Computed values

Compound & Symmetry & Theory & Result & experimental value \\
\hline
CoNi5 & C2/m & r2SCAN meta-GGA & electrons per atom (filled shells, Co 3d) 7.7; band centre from the Fermi level (filled shells, Co 3d) -2.94 eV; electrons per atom (filled shells, Ni 3d) 8.8; band centre from the Fermi level (filled shells, Ni 3d) -2.41 eV & - \\
glaserite-type K$_3$Na(SeO$_4$)$_2$ & - & r2SCAN meta-GGA & mean Bader basin volume (K) 19.2 Å³; mean Bader basin volume (Na) 8.1 Å³; mean Bader basin volume (Se) 8.1 Å³; mean Bader basin volume (O) 17.4 Å³ & - \\
Cu$_4$AgAu$_3$ & I4/mmm & r2SCAN meta-GGA & plasma frequency 8.09 eV; rms Fermi velocity 11.4 ×10⁵ m/s; resistivity times mean free path 8.85 ×10⁻¹⁶ Ω m² & - \\
KHI & R3m & r2SCAN+rVV10 & volume 29.6 Å³/atom & - \\
KCu$_2$Se$_2$ & I4/mmm & r2SCAN meta-GGA & reflectance (450 nm) 10 %; reflectance (550 nm) 20 %; reflectance (633 nm) 13 %; reflectance (650 nm) 12 % & - \\
Sr$_3$Zn$_2$O$_4$Cl$_2$ & I4/mmm & r2SCAN shifted to the HSE06 gap & refractive index at long wavelengths 1.90; electronic permittivity 3.59; refractive index at 589 nm 1.94; birefringence at long wavelengths 0.016; birefringence at 589 nm 0.025; onset of direct absorption at 1 per μm 3.72 eV & - \\
CsCaScF$_6$ & Imma & r2SCAN meta-GGA & energy above hull 36 meV/atom; cohesive energy 5.32 eV/atom; density 3.21 g/cm³ & - \\
K$_4$CaPu$_3$O$_{12}$ & Im$\bar{3}$m & r2SCAN meta-GGA & bulk over shear modulus 1.86; longitudinal sound speed 5.40 km/s; transverse sound speed 3.02 km/s; mean sound speed 3.36 km/s; Debye temperature 402 K; minimum lattice thermal conductivity 1.0 W/(m K) & - \\
Pd2TiAl & P4/mmm & r2SCAN meta-GGA & nearest neighbours (Pd–Al) 2.60 Å; nearest neighbours (Pd–Ti) 2.81 Å & - \\
SrBiF6 & R-3m & r2SCAN+rVV10 & states at the Fermi level 0.15 per eV per atom & - \\
Y$_2$HfGe$_2$ & P4/mbm & r2SCAN meta-GGA & computed band gap with spin-orbit coupling 0.00 eV & - \\
CaNiAu & Imma & r2SCAN meta-GGA & resistivity times mean free path along worst axis 21.7 ×10⁻¹⁶ Ω m² & - \\
BaSr2Mg2In2 & R-3m & r2SCAN meta-GGA & field gradient Vzz (Ba) -1.46 ×10²¹ V/m²; field gradient's asymmetry (Ba) 0.00; quadrupole coupling size (Ba) 8.34 MHz; highest NQR line (Ba) 4.17 MHz; field gradient Vzz (Sr) 1.58 ×10²¹ V/m²; field gradient's asymmetry (Sr) 0.00 & - \\
K$_3$InCl$_4$ & Cmmm & r2SCAN+rVV10 & mean electron effective mass 0.74 m_e & - \\
KH$_2$SI & Pmma & r2SCAN+rVV10 & energy above hull 37 meV/atom; cohesive energy 2.77 eV/atom; density 2.26 g/cm³; formation energy with spin-orbit coupling -0.740 eV/atom & - \\
Ni$_8$RhS$_8$ & Fm$\bar{3}$m & r2SCAN meta-GGA & site moments (Ni) 0.35 μB; site moments (Rh) 0.15 μB & - \\
Cs$_6$ZnCoO$_5$ & Cm & r2SCAN+U+rVV10 & net magnetic moment 0.23 μB/atom & - \\
LuNiF$_6$ & C2/m & r2SCAN+U & electron mass (at 8° from the normal to the bc plane) 1.3 m_e; electron mass (along b) 2.2 m_e; electron mass (at 8° from c) 2.8 m_e & - \\
CuAl$_2$O$_4$ spinel & - & r2SCAN meta-GGA & interband ε2 (3 eV) 1.6; interband ε2 (5 eV) 0.48 & - \\
Rb2Cu(CO3)2 & C2/m & r2SCAN+U & mean spins with what they induce (Cu) 1 μB & - \\
C$_{30}$H$_{12}$F$_6$N$_2$O$_2$S$_4$ & P$\bar{1}$ & r2SCAN+rVV10 & mean Bader basin volume (C) 9.3 Å³; mean Bader basin volume (H) 6.0 Å³; mean Bader basin volume (O) 19.2 Å³; mean Bader basin volume (N) 16.7 Å³; mean Bader basin volume (S) 24.8 Å³; mean Bader basin volume (F) 15.0 Å³ & - \\
Y$_2$MnS$_4$ & Cmc2$_1$ & r2SCAN meta-GGA & shear modulus 35.5 GPa; Young's modulus 92.0 GPa; Poisson ratio 0.30; density 3.97 g/cm³; hydrostatic bulk modulus 75.4 GPa; universal anisotropy index 0.39 & density 3.94 g/cm³ (MnY2S4 type) \\
MnPdRhS$_4$ & Imma & r2SCAN meta-GGA & elastic constant (C44) 26.5 GPa; elastic constant (C55) 24.8 GPa; elastic constant (C66) 24.6 GPa & - \\
La$_4$AgAl & P2$_1$/m & r2SCAN meta-GGA & states at the Fermi level per eV per atom of its element (La 5d) 1.19; states at the Fermi level per eV per atom of its element (La 4f) 0.12; states at the Fermi level per eV per atom of its element (Ag 4d) 0.060; states at the Fermi level per eV per atom of its element (Al 3p) 0.49 & - \\